First-principles data

1. Cu₂InScO₄ [P3̄m1], neutral O vacancy (site 2 of 2), 32-atom simulation cell: DFT (PBEsol) maximum host-atom displacement 0.321 angstrom
2. Li₅TaO₅ [C2/m], neutral Ta interstitial, 33-atom simulation cell: DFT (PBEsol) maximum host-atom displacement 2.668 angstrom
3. δ3-MoN, neutral C at an interstitial site, 32-atom simulation cell: DFT (PBE) maximum host-atom displacement 0.824 angstrom
4. HfZrO₃S [Pmm2], neutral S vacancy, 24-atom simulation cell: DFT (PBEsol) maximum host-atom displacement 0.272 angstrom
5. NbZr₃O₈ [Pmm2], neutral O vacancy (site 3 of 6), 24-atom simulation cell: DFT (PBE) maximum host-atom displacement 0.329 angstrom
6. TaWMo₂Si₈ [Pmmm], neutral O at an interstitial site, 24-atom simulation cell: DFT (r2SCAN) maximum host-atom displacement 0.162 angstrom
7. Nb₃Cl₈ [P3̄m1], neutral Cu at an interstitial site, 44-atom simulation cell: PBE+D3(BJ) maximum host-atom displacement 0.072 angstrom
8. Sn₂GeSi₇ [Cm], neutral Si vacancy (site 1 of 7), 30-atom simulation cell: DFT (r2SCAN) maximum host-atom displacement 2.178 angstrom